{"formula": "Pca2_1 ZrO2 (011) slab in vacuum (8 cation layers)", "case": "polar c axis, coverage of 3 HCl per 38 Å² on each face", "xc": "r²SCAN+rVV10", "remark": "not checked against measurements; it may have no barrier to the lower form; only metastable", "interlayer relaxation between cation layers 7 and 8 relative to the bulk (numbered from the positive polar surface) [%]": -11.0}
{"formula": "Pca2_1 HfO2 (101) slab in vacuum (8 cation layers)", "case": "polar c axis, coverage of 1 HCl per 36 Å² on each face", "xc": "r²SCAN+rVV10", "remark": "not checked against measurements; it may have no barrier to the lower form; only metastable", "interlayer relaxation between cation layers 7 and 8 relative to the bulk (numbered from the positive polar surface) [%]": -6.6}
{"formula": "Pca2_1 Hf0.5Zr0.5O2 (011) slab in vacuum (8 cation layers)", "case": "polar axis c, Hf and Zr in alternate planes, with 1 × (O replaced by N on the positive face and O replaced by F on the negative face) per 37 Å² cell", "xc": "r²SCAN+rVV10", "remark": "not checked against measurements", "interlayer relaxation between cation layers 7 and 8 relative to the bulk (numbered from the positive polar surface) [%]": -9.5}